DFT results

According to LDA (VWN), MnFe2Co9 (space group P4/mmm, tetragonal) has a magnetization M of 1.60 μB/atom.

At the WC level, Pd5Ni3 (space group Cmm2, orthorhombic) shows a magnetization M of 0.51 μB/atom.

According to GGA-PBEsol, Ni3Fe5 (space group Cmm2, orthorhombic) (at 12 GPa) (remark: doubtful) has a magnetization M of 1.60 μB/atom. Experimentally, Fe0.625Ni0.375 (alloy) at ambient pressure has a saturation moment per atom of 1.914 μB (2 K, mean moment, mainly fcc).

According to GGA-PBEsol, Gd2Au2GaP (space group P-6m2) (at 4 GPa) has a magnetization M of 2.37 μB/atom.

According to LDA, FePt2Ni9 (space group P4/mmm, tetragonal) has a magnetization M of 0.73 μB/atom.

According to GGA-PBE, FeNi2B3 (space group C2/m, monoclinic) has a magnetization M of 0.12 μB/atom.

According to r²SCAN, PdMn (space group Pm-3m, cubic) (fixed NiMn cell) has a magnetization M of 2.20 μB/atom.

According to GGA-PBE, TiNb2TaO8 (space group Pm, monoclinic) has a magnetization M of 0.06 μB/atom.